Simulation summary

compound	symmetry	case	method	distance between Cl and its 2nd closest neighboring N atom [Å]	radial Cl–N force constant kr (2nd closest neighbouring N atom) [eV/Å²]
wurtzite AlN	P63mc	Cl(i) defect, charge state +1	DFT-r2SCAN	2.25	4.7